compound & space group & system & method & calculated electronic band gap [eV] \\
\hline
tetragonal SnGe2 & No. 141 & (001)-oriented surface, 4.5 Å film, hydrogen-capped & HSE & 2.96 \\
cubic Pt3S2O2 & No. 208 & - & r2SCAN-L & 0.00 \\
Ag3Hg2In3Te4Se4 & P2 & - & HSE & 0.63 \\
NaLiO2 & P63/mmc & - & GGA-PBEsol & 1.63 \\